HSE06 run on TaMoVCrC2 [P4mm, #99] finished: second-order elastic constant C33 = 547.4 GPa, second-order elastic constant C44 = 158.8 GPa, Voigt-Reuss-Hill Poisson ratio ν_VRH = 0.240, aggregate compressional wave velocity VP = 7.386 km/s, isotropic aggregate VS = 4.321 km/s, ΘD (elastic) = 636.5 K
optB86b-vdW run on AgCu2SbTe4 [I-42m], at 6 GPa finished: calculated energy gap = 0.00 eV
r²SCAN+rVV10 run on Pb2ZnO2I2 [C2/m] (remark: without LO-TO splitting) finished: highest Γ-point phonon frequency = 543 cm-1
PBEsol run on KSrRhF6 [P312, #149], +0.5% biaxial strain in the (11-20) plane finished: energy relative to the unstrained structure = 0.150 meV per atom, mean in-plane normal stress in the tension-positive convention = 0.292 GPa